DFT results

At the ωB97M-V/SMD//B3LYP-D4 level, hydrolytic cleavage of the germanium–silicon bond of the SiGe model compound Ge(SiH3)(OH)2-SiH3 facilitated by aqueous H3PO4 (explicit solvation by 3 further H2O, 1 mol dm⁻³ etchant, direct mechanism involving no adduct, as an alternative to the lowest route found) (remark: this method missed its lab check; ωB97M-V's barriers for Ge and SiGe are far above those from measured etch rates) shows a Gibbs energy of activation at 25 °C taken as the largest increase from the reactants or any preceding minimum of 176.1 kJ mol⁻¹.
At the HSE06 ΔSCF on r²SCAN+rVV10 geometries level, a surface Hf atom (bonded to 6 O, and to N of the adsorbate; 1.3 Å below the adsorbate-free surface's top heavy atom) beside reacted trisilylamine (split into SiH3 (on O) and H6NSi2 (on Hf)) on bare monoclinic HfO2(-111) (coverage 0.76 per nm²) (remark: its lab check passed, but had no case like this; other products may be lower; less sure for a transition metal in a compound) shows a Hf 4f7/2 binding energy shift relative to the substrate peak of -0.25 eV.
According to HSE06 on r²SCAN+rVV10 geometries, a free-standing (10-10) film of 2 cation layers cut from wurtzite (P63mc) ZnO (bare) (remark: not checked against measurements; the film left that phase as it relaxed, and what it became depends on the search; the k-mesh can miss a band edge) has an IP (average of both sides) of 6.71 eV, an Eea averaged over the two sides of 3.76 eV and a calculated energy band gap (counting any surface states) of 2.94 eV.
At the HSE06 on r²SCAN geometries level, a Zn atom (neighbours O at 1.97, 1.97, 2.07 and 2.14 Å; H at 1.70 Å; nearest metal Zn at 2.87 Å; 1.7 Å from the defect) at interstitial H (charge 0; as H on metal; nearest metals Zn at 1.7 Å, Zn at 1.8 Å, Ga at 2.9 Å, Zn at 3.4 Å and Zn at 3.5 Å) in non-crystalline InGaZnO4 formed by cooling at 3 kelvin per picosecond (remark: a learned potential made the glass; this form is never the stable one in HSE06) shows a l = 0 component of the spin population in the atom's PAW augmentation sphere of -0.011 electrons, a spin-up minus spin-down p occupancy of the atom's PAW sphere of 0.014 electrons and a d-orbital spin population in the atom's PAW sphere of 0.067 electrons.
At the HSE level, N_Se point defect in suspended monolayer 2H-WSe2 (remark: such sites, shapes and spins missed their lab check) shows a total magnetic moment (spin only) in charge state -1 of 0.0 μ_B, a shortest N–W bond length, charge state -1 of 2.00 Å and a Bader (QTAIM) charge of the N atom, q = -1 of -1.34 e.
At the PBE0-D3(BJ)//ωB97X-D3(BJ) level, gaseous RuH2(PF3)4 (name: dihydridotetrakis(trifluorophosphine)ruthenium) (remark: not checked against measurements) shows an IE_v of 10.28 eV, an adiabatic ionization energy of 8.90 eV, an AEA of 0.78 eV and a first VDE of the corresponding monoanion of 3.65 eV.
According to ωB97M-V//ωB97X-D3(BJ), dissociative ionization of gaseous AsO(OH) by electron impact to give AsO + OH⁺ + 2 e⁻ (remark: not checked against measurements) has a thermochemical reaction threshold ΔE(0 K) of 16.92 eV.
According to r²SCAN, wurtzite AlN doped with 16.7% La on the cation sites ((0001) film, equibiaxial strain -3%, one SQS realization (Al40La8N48), lowest unconstrained path found for polarization switching in 48 f.u.) (remark: not checked against measurements) has a ΔEsw (switching barrier) of 49.2 meV per formula unit.
According to r²SCAN molecular dynamics, one impact of a neutral 35 eV Ar atom on F/Si(100)-(2×1) (two F per dimer, one on each atom) (incident along the normal, on a line that passes 1.31 Å from Si 2.5 Å below the top and 0.63 Å from Si 3.9 Å below the top, slab at 0 K, depths below the host's highest atom, negative above it) (remark: one trajectory, not a mean) has a depth of the incident particle at 31.4 fs of -0.09 Å, a depth of the incident particle at 36.7 fs of 0.55 Å, a depth of the incident particle at 59.6 fs of 2.59 Å, a depth of the incident particle at 69.5 fs of 2.84 Å, a depth of the incident particle at 237.8 fs of 3.89 Å and a depth of the incident particle at 360.8 fs of 2.22 Å.
According to r²SCAN+rVV10//rev-vdW-DF2, SiH3CH3 on the Ni/Si-terminated NiSi(010) surface (b < a < c setting) (remark: the same calculation in rev-vdW-DF2 missed its lab check) has an E_ads (negative if bound) of -1.07 eV and a formation energy w.r.t. CH4(g) + SiH4(g) + H2(g) of -0.81 eV.
According to transition-state theory on r²SCAN+rVV10, stepped Mo(110) with a single Mo adatom and a close-packed step having Ge at every second edge position (remark: this method missed its lab check on barriers; the adatom is metastable, as it's lower once it enters or rearranges the surface; the slab's magnetism may be an artefact; the added element's arrangement is assumed) has an interlayer mass-transport rate per path, hopping mechanism, downward, at 25 °C of 2.7e-16 s⁻¹, an interlayer mass-transport rate per path, hopping mechanism, downward, at 100 °C of 1.2e-10 s⁻¹, an interlayer mass-transport rate per path, hopping mechanism, downward, at 250 °C of 0.00033 s⁻¹ and an interlayer mass-transport rate per path, hopping mechanism, downward, at 400 °C of 1.2 s⁻¹.
According to r²SCAN ΔSCF, an O atom (of a hydroxyl; neighbours Zn at 2.05 Å (which has 4 O), Zn at 2.23 Å (4 O), In at 2.29 Å (6 O), Zn at 2.44 Å (5 O); H at 0.972 Å; 0.97 Å from the defect) at interstitial H (charge +1; as a hydroxyl; nearest metals Zn at 2.4 Å, Zn at 2.6 Å, Zn at 2.6 Å, In at 2.7 Å and Zn at 2.8 Å) in amorphous InZnO_x (In/Zn = 1/2) (remark: a learned potential made the glass; without the cell's charged background, about 0.2 eV higher per unit of positive charge) has an O 1s chemical shift in binding energy, referenced to the average of all O sites in the defect-free film of 2.11 eV.
At the harmonic transition-state theory on optB88-vdW//rev-vdW-DF2 level, Ti(C2H5)Br3* ⟶ Ti(C2H4)Br3* + H* at the Al-terminated (110) facet of γ-phase TiAl (remark: the same calculation in rev-vdW-DF2 missed its lab check on barriers; further bonds break past the saddle) shows a 200 °C forward rate constant, log10(k/s⁻¹) of 3.9, a 300 °C forward rate constant, log10(k/s⁻¹) of 5.5, a 400 °C forward rate constant, log10(k/s⁻¹) of 6.7 and a log10 of the reverse reaction rate per site in s⁻¹ at unit coverages and 300 °C of 5.5.
According to harmonic transition-state theory on r²SCAN+rVV10//rev-vdW-DF2, splitting of CH3NH* into co-products CH3* and NH* on the (10-15) face of ruthenium (remark: the same calculation in rev-vdW-DF2 missed its lab check on barriers) has a 200 °C forward rate constant, log10(k/s⁻¹) of -2.6, a 300 °C forward rate constant, log10(k/s⁻¹) of 0.2, a 400 °C forward rate constant, log10(k/s⁻¹) of 2.2 and a log10 of the reverse reaction rate per site in s⁻¹ at unit coverages and 300 °C of -6.0.
At the PBE0-D3(BJ)//ωB97X-D3(BJ) level, the gas-phase dissociation BMe2Br → BMe2 + Br (remark: not checked against measurements) shows a bond cleavage energy at 0 K of 4.51 eV.
According to transition-state theory on rev-vdW-DF2//r²SCAN+rVV10, the reaction O-H* + AlCl3 → O-AlCl2* + HCl at a full inhibitor layer of (dimethylamino)trimethylsilane (bound by SiMe3(NMe2) + H* → SiC3H9* + C2H7N; 2.8 per nm²), less one molecule per cell, on amorphous SiO2 with 4.1 OH per nm² (1.45 nm² cell, gas at 10 Pa) (remark: not checked against measurements; one patch of a glass that a learned potential made; the slab has a lower form; with estimated vibrations) has an Arrhenius activation energy for reaction from the adsorbed state (250 °C) of 0.65 eV, a log10 of the first-order rate constant for reaction of the adsorbed species, in s⁻¹, at 250 °C of 6.8, a log10 of the back-reaction rate constant in s⁻¹ at 250 °C of 7.8, a −kB d ln k_des/d(1/T) of the gaseous product at 250 °C of 0.30 eV, a log10 of the desorption rate constant of the gaseous product in s⁻¹ at 250 °C of 12.8 and a log10 of the probability of reaction per gas-surface collision at 250 °C of 0.0.